Computed values

[r2SCAN molecular dynamics] α-quartz (SiO₂) (0001) with 9.7 geminal silanols per nm² and 2.8 per nm² of added HF, one impact of a neutral 50 eV Ar atom, incident along the normal, on a line that passes 1.49 Å from H 2.4 Å above the top and 1.65 Å from O 1.6 Å above the top, slab at 0 K, depths below the host's highest atom, negative above it (remark: the total energy wasn't well conserved; one trajectory, not a mean): E_kin,proj(t = 27.6 fs) = 25.69 eV, E_kin,proj(t = 29.6 fs) = 18.57 eV, E_kin,proj(t = 47.8 fs) = 2.87 eV, E_kin,proj(t = 94.3 fs) = 0.66 eV, E_kin,proj(t = 175 fs) = 0.21 eV, E_kin,proj(t = 252.1 fs) = 0.63 eV
[r2SCAN ΔSCF] monoclinic hafnium(IV) oxide [P2₁/c], Mg_Hf-Liᵢ complex, charge -1, atom: O with 1 Li at 2.02 Å, 2 Hf at 2.03 to 2.11 Å and 1 Mg at 2.17 Å, 2.0 Å from the defect (remark: such values missed their lab check): ΔE_B(O 1s) relative to the same site in the perfect lattice = -0.61 eV, O 1s core-level binding energy shift relative to the average over O sites in the perfect crystal = -0.85 eV, initial-state term of ΔE_B(O 1s) (defective minus perfect crystal, same site) = -0.65 eV, screening contribution to the O 1s binding-energy shift with respect to the corresponding site in the pristine crystal = 0.04 eV
[harmonic transition-state theory on r2SCAN+rVV10//rev-vdW-DF2] reaction AlH3(N(CH3)3)* → AlH2(N(CH3)3)* + H* on Al/Ir-terminated IrAl(110) precovered with 9.8 F per nm², 1.02 nm² surface supercell (remark: the same calculation in rev-vdW-DF2 missed its lab check on clean surfaces' barriers; the layer has a lower arrangement that the search missed; the surface itself rearranges; counts from the reactant's rearranged layer; the top may be too high, as its layer is in a higher form than the reactant's; the search may have missed a lower arrangement of the layer; may include a further rebuilding of the surface; may be too fast, as any rise to the separated fragments isn't counted): log10(s_r) at 300 °C, with s_r the reactive sticking coefficient without blocking by the layer = 0.0
[LAK on r2SCAN geometries] MgZnO2 (Pmc21) with Sb on 12.5% of the Zn sites (2.6×10²¹ cm⁻³), ordered alloy, periodic array of neutral dopants, at the undoped r2SCAN lattice, site symmetry m, no spin-orbit coupling (remark: not checked against measurements; the host is distorted throughout the cell; another form is close in energy, and other methods may prefer it): computed mean energy of the minority-spin Sb s level in the gap (above the valence band edge) = 1.36 eV, computed bottom of the minority-spin Sb s level in the gap (above the valence band edge) = 1.06 eV, computed top of the minority-spin Sb s level in the gap (above the valence band edge) = 1.47 eV, filling of the minority-spin Sb s level in the gap = 100 %, share on Sb of the minority-spin Sb s level in the gap = 29 %
[r2SCAN + transition-state theory with a kT/h prefactor] oxygen vacancy (V_O) in the vicinity of the HfO₂/Si(001) interface, 2.7 Å into the amorphous HfO2 from interface 1, the upper (001) face of Si against HfO2, total charge +2, reaction: H in the O vacancy + H on a nearby anion → the vacancy + H2 (remark: one path at one site in one model; not checked against measurements): log10 of the forward rate constant (s⁻¹) from the ZPE-corrected barrier at 125 °C = 2.3, log10 of the forward rate constant (s⁻¹) from the ZPE-corrected barrier at 400 °C = 6.9, log10 of the backward rate constant in s⁻¹, including ZPE correction, at 125 °C = -7.7, log10 of the backward rate constant in s⁻¹, including ZPE correction, at 400 °C = 1.0
[CCSD(T) with measured sublimation enthalpies and rev-vdW-DF2's formation energy of the solid] reaction Ni(tmeda)Cl2(g) + 8/3 SiH3N(CH3)2(g) → NiSi2(s) + tmeda(g) + 2/3 SiHCl3(g) + 8/3 HN(CH3)2(g) + 7/3 H2(g), tmeda: tetramethylethylenediamine: heat of reaction at 298 K (ΔH) = -0.80 eV
[ωB97X-D3(BJ)] reactant complex of the gas-phase ligand exchange Ti(N(CH3)2)2Cl2 + BH3 → TiH(N(CH3)2)2Cl + BH2Cl, singlet state: B-Cl internuclear distance for the bond formed in going from reactants to products = 2.18 Å, Mayer bond order of the B–Cl bond formed in the reaction = 0.46
[TASK] C on Si's site with added H near the interface of nitrided SiO2 on the polar faces of 4H-SiC, 5.8 Å deep on the 4H-SiC side of interface 1, nitrided SiO₂/Si-face 4H-SiC(0001) (remark: one site in one model; shallow levels aren't counted): stable charge state in the p-type limit (E_F at the top of the 4H-SiC valence band) = 1 e, most stable charge state when E_F lies at the CBM of 4H-SiC = -1 e
[LAK on r2SCAN geometries] a-InZnO (In:Zn = 2:1), Zn atom (neighbours O at 1.91, 1.97, 2.04 and 2.06 Å; nearest metal Zn at 2.89 Å; 3.25 Å from the defect) at interstitial H (charge +1; as a hydroxyl; nearest metals Zn at 2.4 Å, In at 2.6 Å, In at 2.8 Å, In at 2.9 Å and In at 3.0 Å) (remark: such values missed their lab check; a learned potential made the glass; the structure isn't a minimum in HSE06): ⁶⁷Zn quadrupole coupling C_Q (eQV_zz/h) = 28.8 MHz, electric-field-gradient (EFG) asymmetry η = 0.77
[optB88-vdW on rev-vdW-DF2 geometries] pristine Ti(0001), ordered monolayer of the amine C18H39N (R-NH2 → RNH2*, R = octadecyl), Γ = 4.49 molecules nm⁻², 1/cell (remark: not checked against measurements; r2SCAN+rVV10's magnetism here may be an artefact; noisy by about 0.05 eV): φ (uncoated substrate) = 4.59 eV
[rev-vdW-DF2] reaction AlI₂* + CuI* → AlI₃* + Cu* on Al/Cu-terminated θ-CuAl₂(101) (remark: this method puts whole depositions too far uphill): reaction energy at infinite separation of the adsorbed species = -0.01 eV
[DD-PBE0 on HSE06 geometries] aluminium nitride (AlN), C_N-Ca_Al complex, +1 charge state, S = 1/2, symmetry close to Cs (remark: this charge is never the stable one): integrated spin density summed over all Al sites = 0.00 electrons, integrated spin density summed over all C sites = -0.01 electrons, integrated spin density summed over all Ca sites = 0.05 electrons, integrated spin density summed over all N sites = 0.96 electrons
[DFT (r2SCAN)] zinc-blende SiGe, point defect Tc_Si, atomically ordered alloy, global-minimum geometry for each charge state q (remark: not checked against measurements): P_min (q = 0), lowest principal value of the elastic dipole tensor P_ij (P > 0 for expansion) = 1.0 eV, P_2 (q = 0), elastic dipole tensor eigenvalue with P_1 ≤ P_2 ≤ P_3 (positive for expansion) = 1.0 eV, largest principal value of the elastic dipole tensor in charge state 0 (positive for lattice expansion) = 2.2 eV
[r2SCAN molecular dynamics] InGaAs2, recoiling As atom, CuAu-ordered zinc blende structure, bonded to 2 Ga and 2 In, 144-atom cell at 0 K, kicked along [1 -0.47 -0.69], 56° from pointing at a bonded neighbour, on a line that passes 1.2 Å from the In atom 4.8 Å ahead, one trajectory after a recoil of 13.1 eV: primary knock-on atom (PKA) kinetic energy E_k at a simulation time of 61.86 fs = 4.31 eV, primary knock-on atom (PKA) kinetic energy E_k at a simulation time of 89.78 fs = 2.22 eV, primary knock-on atom (PKA) kinetic energy E_k at a simulation time of 136.16 fs = 0.83 eV, primary knock-on atom (PKA) kinetic energy E_k at a simulation time of 203.66 fs = 0.88 eV, primary knock-on atom (PKA) kinetic energy E_k at a simulation time of 300.84 fs = 0.07 eV, primary knock-on atom (PKA) kinetic energy E_k at a simulation time of 450.84 fs = 0.14 eV
[HISS + transition-state theory with a kT/h prefactor] threefold-coordinated Ge with two Si and one Ge neighbours and an unpaired dangling bond, near SiO₂ on relaxed Si₀.₅Ge₀.₅(001), 0.9 Å into the Si0.5Ge0.5 from interface 1, total charge 0, reaction: Ge-H → bare Ge + H in a nearby bond (remark: one path at one site in one model; the same calculation in HSE06 missed its lab check): log10 of the forward rate constant (s⁻¹) from the ZPE-corrected barrier at 125 °C = -18.0, log10 of the forward rate constant (s⁻¹) from the ZPE-corrected barrier at 400 °C = -5.1
[optB88-vdW//rev-vdW-DF2] CH3CH2OH adsorbed on Mo(110) precovered with 1.1 PhMe per nm², 1.75 nm² surface supercell (remark: the same calculation in rev-vdW-DF2 missed its lab check on clean surfaces): adsorption energy E_ads (negative = bound) = -0.90 eV
[r2SCAN+rVV10] bare Cu(111) surface, reaction Cu(acac)2 → Cu(acac)* + acac* (dissociative adsorption), surface cell area 0.88 nm² (remark: this method missed its lab check on barriers; crowded by its periodic images): activation energy from the adsorbed state = 0.19 eV, TS energy vs. separated reactants = -1.72 eV, ΔE‡_rev = 0.57 eV, overall reaction barrier, maximum energy rise from any state to a subsequent state = 0.19 eV
[r2SCAN+rVV10] Si₂Cl₆ on fluorinated anatase TiO₂(101) (5.2 terminal and 5.2 bridging F per nm²), undissociated, 0.86 molecules/nm²: shortest non-bonded adsorbate Si to surface F distance = 3.07 Å, largest change in Si-Si bond length on adsorption = 0.036 Å, largest Δd(Si-Cl) on adsorption = 0.007 Å
[RPBE] Hf interface diffusion at the Rh(111) ∥ α-Al₂O₃(0001) CSL interface (Al-terminated), 3:1 coincidence cell, rotation angle 30°, Al₂O₃ strained by -2.2% and -2.2% (remark: the same calculation in r2SCAN missed its lab check; an idealized interface; the cell's two interfaces act on each other across the thin layer): segregation energy, E_seg, with respect to the most stable bulk site in Rh (negative for attraction) = -1.15 eV
[HSE06 on r2SCAN geometries] a-InGaZnO (In:Ga:Zn = 1:2:1), O atom (bonded to 1 In, 1 Ga and 1 Zn; 3.10 Å from the defect) at an O vacancy holding two H (charge 0; as two H on metals; the missing O was bonded to 2 Ga and 1 Zn; nearest metals Ga at 1.7 Å, Zn at 2.6 Å, Ga at 2.6 Å, Ga at 3.1 Å and Ga at 3.1 Å) (remark: such values missed their lab check; a learned potential made the glass; includes a lasting rearrangement of the glass): ¹⁷O quadrupole coupling C_Q (eQV_zz/h) = 5.72 MHz
[rev-vdW-DF2] HCOO on Rh(211) precovered with C5HF6O2 (hfac) at 1.7 per nm², 1.78 nm² cell, hfac: hexafluoroacetylacetonate (remark: this method missed its lab check on clean surfaces; the layer has a lower arrangement that the search missed; the search may have missed a lower arrangement of the layer): formation energy relative to H₂O(g), CH₄(g) and H₂(g) = 0.67 eV
[HISS] an O vacancy near the interface of Al-doped HfO2/SiO2 on Si(001), 0.2 Å into the amorphous HfO2 from interface 3, the second interface of SiO2 with HfO2, total charge +1, reaction: H in the O vacancy → the vacancy + H on a nearby anion (remark: one path at one site in one model; an end point may not be fully relaxed; the path dips below its end; the products have a lower arrangement; not checked against measurements): energy of reaction (final minus initial state) = 1.79 eV
[DD-r2SCAN] cubic diamond (carbon), point defect In_C, net spin moment: 1 μB for charge 0, 0 μB for charge -1 (remark: such values missed their lab check): classical (Franck-Condon) emission energy for radiative electron capture at charge 0 = 3.60 eV, E_opt (vertical), electron photoionization to the conduction band from charge -1 = 3.98 eV, vertical photoluminescence energy for hole capture at charge -1 = 1.61 eV, vertical absorption energy for exciting a valence band electron to the defect at charge 0 = 1.98 eV
[LDA on r2SCAN+rVV10 geometries] freestanding (100)-oriented antipolar Pbca Hf₀.₅Zr₀.₅O₂ thin film with a thickness of 6 cation layers, hkl for a 10.0 × 5.2 × 5.1 Å cell, Hf/Zr planes alternating, +2 O (peroxide) per face per 27 Å² (remark: not checked against measurements; the bare film is only metastable): adsorption energy per O atom as peroxide, relative to the bare film and O₂ (negative if favorable) = -0.231 eV
[optB88-vdW//rev-vdW-DF2] reaction Ir(acac)3* → Ir(CH₃C(O)CC(CH₃)O)(acac)2* + H* on Ir(111) predosed with 3.1 C₂H₅ per nm², 1.61 nm² cell, acac: acetylacetonate (remark: the same calculation in rev-vdW-DF2 missed its lab check on clean surfaces' barriers; the barrier may be too high, as the path starts above the reactants' lowest state): E_a from the adsorbed reactant = 0.90 eV, coverage-induced shift of the transition-state energy from its clean-surface value, both relative to the gas phase = 1.00 eV
[HSE06 on r2SCAN geometries] a-InGaZnO (In:Ga:Zn = 1:3:2), O atom (bonded to 2 Ga and 1 Zn; 3.10 Å from the defect) at interstitial H (charge -1; as a hydroxyl; nearest metals Zn at 2.6 Å, Zn at 2.7 Å, Ga at 2.7 Å, In at 2.8 Å and Ga at 2.9 Å) (remark: such values missed their lab check; a learned potential made the glass; metals trap two of the electrons, and in HSE06 such forms are almost never as stable as charge +1; the sign means little, as η is near 1): ¹⁷O quadrupole coupling C_Q (eQV_zz/h) = 5.60 MHz
[DFT-PBEsol] a single C adatom on monolayer MoSe2 (remark: the same calculation in r2SCAN+rVV10 missed its lab check on barriers; the adatom is metastable, as it's lower once it enters or rearranges the surface; it may sink or react before it hops): lowest hopping diffusion barrier = 2.084 eV
[DFT (r2SCAN)] vanadium aluminium carbide (V₂AlC) [P6₃/mmc], point defect Mn_V (remark: not checked against measurements): heat of solution of manganese (references: bulk Mn and bulk V) = 0.98 eV
[DFT (r2SCAN)] a-InGaZnO (In:Ga:Zn = 3:1:1), H atom (neighbours In at 1.83 Å (which has 5 O), In at 2.29 Å (5 O); nearest O at 2.57 and 2.58 Å) at interstitial H (charge -1; as H on metal; nearest metals In at 1.8 Å, In at 2.3 Å, In at 2.7 Å, In at 3.0 Å and Ga at 3.2 Å) (remark: such values missed their lab check, which had only other elements; a learned potential made the glass; usually not the lowest form at this charge): electric quadrupole coupling constant C_Q of the ²H nucleus = 0.042 MHz, electric-field-gradient (EFG) asymmetry η = 0.34
[rev-vdW-DF2] cyclo[CH(SiCl2)CHCHCHCH] adsorbed on Si/Ti-terminated C54-TiSi2(131) (axes a < b < c) (remark: some starts fell apart, so it may be short-lived): length of the Si–C bond in the adsorbed state = 1.94 Å, maximum C–C bond distance in the adsorbate = 1.57 Å
[r2SCAN on HSE06 geometries] diamond cubic Si [Fd-3m], Au on Si's site next to interstitial Li, charge -1, spin 1/2, about C1 symmetry, nucleus: Si with 4 Si at 2.35 to 2.37 Å, 5.88 Å from the atom with the most spin: site spin magnetisation (Voronoi-cell integration) = 0.031 electrons
[hybrid DFT (HSE06)] O interstitial near the o-Hf₀.₅Zr₀.₅O₂(100)/a-SiO₂ interface, 1.0 Å into the amorphous SiO2 from interface 2, bonded to 1 O at charge +2, bonded to 1 Hf + 1 Si at charge -2, Fermi level at the VBM of orthorhombic Hf0.5Zr0.5O2, against O2 molecules (remark: one site in one model; includes a wider rearrangement of the stack; the defect moves or rebonds away from this site; its depth differs with its charge; not checked against measurements): formation energy (q = +2) = -4.33 eV, formation energy (q = -1) = 3.61 eV, formation energy (q = -2) = 5.14 eV